First-principles data

Si(111) bearing one H per top Si atom, following adsorption of 1.7 HCl per nm² (1.15 nm² surface cell) was studied in r2SCAN+rVV10 (remark: a rebuilt layer, which a real surface needn't reach; from a provisional projection), where its mean ICOHP of the intact back bonds to Si before the modification (lifted surface Si bonded to 1 H of the added atoms) equals -5.55 eV and its mean ICOHP of the intact back bonds to Si after the modification (lifted surface Si bonded to 1 H of the added atoms) equals -5.53 eV.